formula  case  method  remark  ΔBE(Ru 3d5/2) vs. the substrate peak [eV]
clean RuAl(110) slab  surface Ru atom (bonded to 6 Al and 4 Ru, and to Cl of the adsorbate; 0.1 Å above the adsorbate-free surface's top heavy atom; one of 2 alike) beside reacted SiH3Cl (split into SiH (on Ru), 2 × H (on Ru) and Cl (on Al and Ru)), adsorbate coverage of 1.00 per nm²  PBEsol ΔSCF on r²SCAN+rVV10 geometries  its lab check passed, but had no case like this; other products may be lower  0.01